Crystal & Symmetry & Functional & Electron effective mass [m_e] \\
\hline
Ba$_{3}$Tc$_{2}$O$_{7}$ & I4/mmm, no. 139 & r2SCAN & 0.40 \\
BaAgZnF$_{6}$ & C2, no. 5 & r2SCAN & 21.00 \\
C$_{18}$H$_{18}$N$_{4}$O$_{8}$S$_{2}$Zn & P-1, no. 2 & r2SCAN+rVV10 & 23.00 \\
K$_{2}$VAs$_{2}$ & Ibam, no. 72 & r2SCAN+rVV10 & 0.31 \\
AuInGeS$_{3}$ & Cmcm, no. 63 & r2SCAN & 0.31 \\
germanium disulphide & Ibam, no. 72 & r2SCAN+rVV10 & 0.65 \\
K$_{2}$Zn$_{2}$Be$_{3}$F$_{12}$ & P2$_{1}$3, no. 198 & r2SCAN & 0.60 \\
BaAgB$_{3}$S$_{6}$ & Cc, no. 9 & r2SCAN & 2.60 \\